Simulation summary

With r2SCAN shifted to the HSE06 gap, we obtain for K2CaSi4O10 [No. 2] an absorption threshold for vertical transitions at α = 1 μm⁻¹ of 6.64 eV, a calculated excess of the optical onset over the energy gap of 0.45 eV, an absorption threshold for vertical transitions at α = 10 μm⁻¹ of 8.21 eV, a direct absorption coefficient at 589 nm of 0.00 per μm and an ideal solar cell efficiency η (thickness L = 0.5 μm, direct absorption) of 0.0 %.
With DFT (r2SCAN), we obtain for LaTa3O9 [No. 12] a CBM effective mass of 0.52 m0.
Calculations on LaAuAl4Si2 [R-3m] with DFT (r2SCAN) yield a shortest Al–Si distance of 2.56 Å, a shortest Au–Al distance of 2.57 Å and a shortest La–Si distance of 3.10 Å.
Calculations on potassium tungstate [No. 12] with r2SCAN shifted to the HSE06 gap yield an absorption threshold for vertical transitions at α = 1 μm⁻¹ of 6.68 eV, a calculated excess of the optical onset over the energy gap of 0.48 eV, an absorption threshold for vertical transitions at α = 10 μm⁻¹ of 6.81 eV, a direct absorption coefficient at 589 nm of 0.00 per μm and an ideal solar cell efficiency η (thickness L = 0.5 μm, direct absorption) of 0.0 %.
Calculations on ScPt2 [No. 62] with DFT (r2SCAN) yield an absorptive part ε2 of the interband dielectric function averaged from 800 to 2500 nm of 36.
With r2SCAN+rVV10, we obtain for C14H16CdN2O6 [P21/c] a Pugh's ratio B/G of 3.41, a longitudinal elastic wave velocity (vl) of 3.67 km/s, a shear wave velocity of 1.69 km/s, a mean sound velocity vm of 1.90 km/s, a ΘD of 269 K and a lower limit of lattice thermal conductivity of 0.88 W/(m K).
With DFT (r2SCAN), we obtain for CaPtGeSi [No. 63] a bulk modulus B0 of 96 GPa.
Calculations on Hf2ON2 [No. 12] with r2SCAN shifted to the HSE06 gap yield a 589 nm index of refraction with vibration direction approximately normal to (100) of 2.58, a n (E ∥ b, λ = 589 nm) of 2.66 and a refractive index at 589 nm at 4° to the c axis of 2.71.
Calculations on VFePt3 [No. 15] with DFT (r2SCAN) yield an atomic volume of 14 Å³/atom.
Calculations on V11W2 [R-3m] with DFT (r2SCAN) yield a volume dependence of the magnetic moment, ∂ln m/∂ln V of 5.71 and a K of 180 GPa.
Calculations on CsNbS4 [No. 15] with r2SCAN+rVV10 yield a convex hull distance ΔE_hull of 71 meV atom⁻¹, a cohesive energy of 4.37 eV/atom and a crystal density of 3.03 g/cc.
With r2SCAN+rVV10 shifted to the HSE06 gap, we obtain for Ca5MgSe6 [No. 12] an absorption threshold for vertical transitions at α = 1 μm⁻¹ of 3.95 eV, a calculated excess of the optical onset over the energy gap of 0.87 eV, an absorption threshold for vertical transitions at α = 10 μm⁻¹ of 4.13 eV, a direct absorption coefficient at 589 nm of 0.00 per μm and an ideal solar cell efficiency η (thickness L = 0.5 μm, direct absorption) of 0.1 %.